formula & space group & functional & remark & result & lab value \\
\hline
tetragonal AuLi$_{2}$F$_{6}$ & #136 & DFT (r2SCAN) & - & maximum local moment m$_{max}$ 0.40 Bohr magnetons; saturation magnetization 0.00 T; magnetic energy difference ΔE = E$_{other}$ − E$_{FM}$ (lowest-energy other order) -28.4 meV per magnetic atom & - \\
CoFe3In3O10 & R3m & r2SCAN+U & - & maximum local moment m$_{max}$ 3.84 Bohr magnetons; saturation magnetization 0.00 T; magnetic energy difference ΔE = E$_{other}$ − E$_{FM}$ (lowest-energy other order) -154 meV per magnetic atom & - \\
tetragonal MnTa$_{2}$Mg & #129 & DFT (r2SCAN) & the magnetic order is undecided & maximum local moment m$_{max}$ 0.08 Bohr magnetons; saturation magnetization 0.00 T; absolute spin polarisation at the Fermi level 5 %; magnetic energy difference ΔE = E$_{other}$ − E$_{FM}$ (lowest-energy other order) 0.0 meV per magnetic atom & - \\
rhombohedral IrMgBa$_{2}$O$_{6}$ & #166 & hybrid DFT (HSE06) & - & maximum local moment m$_{max}$ 1.23 Bohr magnetons; saturation magnetization 0.00 T; magnetic energy difference ΔE = E$_{other}$ − E$_{FM}$ (lowest-energy other order) -21 meV per magnetic atom & - \\
T′-La2CuO4 & I4/mmm & r2SCAN+U & - & maximum local moment m$_{max}$ 0.56 Bohr magnetons; saturation magnetization 0.00 T; magnetic energy difference ΔE = E$_{other}$ − E$_{FM}$ (lowest-energy other order) -153 meV per magnetic atom & La2CuO4 (Cmce): ordered moment = 0.48 μB (for Cu) \\
tetragonal FeWMg$_{2}$ & #129 & DFT (r2SCAN) & - & maximum local moment m$_{max}$ 2.86 Bohr magnetons; saturation magnetization 0.00 T; absolute spin polarisation at the Fermi level 0.00 %; magnetic energy difference ΔE = E$_{other}$ − E$_{FM}$ (lowest-energy other order) -14 meV per magnetic atom & - \\
cubic Co$_{3}$TcV$_{2}$Si$_{2}$ & #224 & DFT (r2SCAN) & - & maximum local moment m$_{max}$ 1.13 Bohr magnetons; saturation magnetization 0.50 T; absolute spin polarisation at the Fermi level 99 %; magnetic energy difference ΔE = E$_{other}$ − E$_{FM}$ (lowest-energy other order) 55 meV per magnetic atom & - \\
tetragonal WBO$_{4}$ & #88 & r2SCAN+U & - & maximum local moment m$_{max}$ 0.53 Bohr magnetons; saturation magnetization 0.00 T; magnetic energy difference ΔE = E$_{other}$ − E$_{FM}$ (lowest-energy other order) -7 meV per magnetic atom & - \\